* YSc5N6 (C2/m, no. 12): TASK excess of the minimum direct energy gap over Eg (DFT, TASK functional) 0.80 eV
* KLiTiO3 (C2/c, no. 15): TASK excess of the minimum direct energy gap over Eg (DFT, TASK functional) 0.06 eV
* KTiTaO5 (Pnma, no. 62): TASK excess of the minimum direct energy gap over Eg (DFT, TASK functional) 0.07 eV
* Ruddlesden–Popper NaNdTiO4 (P-421m, no. 113): TASK (remark: 4f levels left out) excess of the minimum direct energy gap over Eg (DFT, TASK functional) 0.06 eV
* LiNbO3-type zinc metastannate: TASK excess of the minimum direct energy gap over Eg (DFT, TASK functional) 0.00 eV
* Ge3Sb2O9 (P63/m, no. 176): TASK excess of the minimum direct energy gap over Eg (DFT, TASK functional) 0.36 eV
* Sr3Cu2Sc2O5S2 (I4/mmm, no. 139): TASK excess of the minimum direct energy gap over Eg (DFT, TASK functional) 0.00 eV
* Ga2AlN3 (Cmc21, no. 36): TASK excess of the minimum direct energy gap over Eg (DFT, TASK functional) 0.00 eV
* monazite-type thorium silicate: TASK excess of the minimum direct energy gap over Eg (DFT, TASK functional) 0.08 eV
* Ruddlesden–Popper Sr3Ti2O7 (I4/mmm, no. 139): TASK excess of the minimum direct energy gap over Eg (DFT, TASK functional) 0.26 eV
* orthorhombic Y2TiO5 (Pnma): TASK excess of the minimum direct energy gap over Eg (DFT, TASK functional) 0.18 eV
* SrLuCuS3 (Cmcm, no. 63): TASK excess of the minimum direct energy gap over Eg (DFT, TASK functional) 0.16 eV
* LiGaO2 (Pna21): TASK excess of the minimum direct energy gap over Eg (DFT, TASK functional) 0.00 eV
* scheelite-type potassium perrhenate: TASK excess of the minimum direct energy gap over Eg (DFT, TASK functional) 0.00 eV
* arsenopyrite-type FeAsTe: TASK excess of the minimum direct energy gap over Eg (DFT, TASK functional) 0.03 eV
* ferroelectric lithium niobate: TASK excess of the minimum direct energy gap over Eg (DFT, TASK functional) 0.08 eV
* MgAl2GeN4 (Pmn21, no. 31): TASK excess of the minimum direct energy gap over Eg (DFT, TASK functional) 0.00 eV
* zircon (ZrSiO4): TASK excess of the minimum direct energy gap over Eg (DFT, TASK functional) 0.20 eV
* Ga2SiSe (I-42d, no. 122): TASK excess of the minimum direct energy gap over Eg (DFT, TASK functional) 0.30 eV
* Ca2Ga2GeO7 (P21, no. 4): TASK excess of the minimum direct energy gap over Eg (DFT, TASK functional) 0.09 eV
* Sc6MoO12 (R-3, no. 148): TASK excess of the minimum direct energy gap over Eg (DFT, TASK functional) 0.11 eV
* 2H-copper scandium oxide (P63/mmc, no. 194): TASK excess of the minimum direct energy gap over Eg (DFT, TASK functional) 0.01 eV
* CdZn4S5 (I-4): TASK excess of the minimum direct energy gap over Eg (DFT, TASK functional) 0.00 eV
* Cu2GaAlS4 (I-4, no. 82): TASK excess of the minimum direct energy gap over Eg (DFT, TASK functional) 0.00 eV
* wurtz-kesterite Li2ZnSnS4: TASK excess of the minimum direct energy gap over Eg (DFT, TASK functional) 0.00 eV
* KCdGeAs2 (P-1, no. 2): TASK excess of the minimum direct energy gap over Eg (DFT, TASK functional) 0.13 eV
* Ba2CaTeO6 (Fm-3m): TASK excess of the minimum direct energy gap over Eg (DFT, TASK functional) 0.00 eV
* Ba2CaMoO6 (Fm-3m, no. 225): TASK excess of the minimum direct energy gap over Eg (DFT, TASK functional) 0.04 eV
* Sc2WO6 (P42/mnm): TASK excess of the minimum direct energy gap over Eg (DFT, TASK functional) 0.00 eV
* La2CrO6 (C2/c, no. 15): TASK excess of the minimum direct energy gap over Eg (DFT, TASK functional) 0.00 eV
* Ac3InS6 (Cmc21, no. 36): TASK excess of the minimum direct energy gap over Eg (DFT, TASK functional) 0.19 eV
* Sc(TeO3)F (P21/m, no. 11): TASK excess of the minimum direct energy gap over Eg (DFT, TASK functional) 0.10 eV